Crystal; Symmetry; Case; Functional; Remark; WF [eV]; experiment
CoWP; Pnma; (001) surface, 10.1 Å film; r2SCAN+rVV10; -; 4.4; -
Co2Ni3Cu2; No. 160; (11-20)-oriented surface, 6.2 Å film; DFT (PBE); -; 4.5; -
NiTe; R-3m; sheet, 3 layers; PBE+D3(BJ); -; 4.5; -
Nb2WMo2; No. 166; (0001)-oriented surface, 9.2 Å film; DFT (PBEsol); -; 4.0; -
ZrTi2NbN4; No. 160; (11-20)-oriented surface, 4.6 Å film; DFT (r2SCAN); -; 3.2; -
NbW2Mo3; No. 35; (010)-oriented surface, 6.8 Å film; DFT (r2SCAN); -; 4.8; -
Mn3Sn; No. 194; (0001)-oriented surface, 8.5 Å film; RPBE; -; 4.1; -
alpha-Hf; -; (11-20)-oriented surface, 4.8 Å film; optB88-vdW; -; 2.9; Hf (P63/mmc): work function 3.53 eV (Richardson plot, bulk metal, thermionic emission)
ordered W0.5Mo0.5N; No. 156; (11-20)-oriented surface, 4.4 Å film; DFT (PBE); -; 3.4; -
ZrWC; No. 156; (11-20)-oriented surface, 6.2 Å film; DFT (PBEsol); -; 3.3; -
WGeSi; I4mm; (110) surface, 4.6 Å film; DFT (PBE); -; 4.5; -
B2 FeRh; No. 221; (110)-oriented surface, 6.3 Å film; DFT (PBEsol); -; 5.0; -
HfNCl; -; vanadium dopant on a Hf site in a sheet, 1 in 8; DFT (LDA); doubtful; 5.6; -
C40 CrSi2; No. 180; (0001)-oriented surface, 8.5 Å film; DFT (r2SCAN); doubtful; 4.2; CrSi2 (C40, P6222): work function 3.9 eV
NiAs-type CrSb; No. 194; (10-10)-oriented surface, 6.8 Å film; DFT (PBE); -; 4.8; -
CoCu2; No. 139; (001)-oriented surface, 22.5 Å film; RPBE; -; 4.4; -